## GaP doped to 10^17.1 cm⁻³ with beryllium and grown at 750 °C with the anion chemical potential a fraction 0.4 of the way from the anion-poor to the anion-rich limit
r2SCAN results
remark: an upper limit
log₁₀ of the charge carried by compensating defects in e per cm³: 12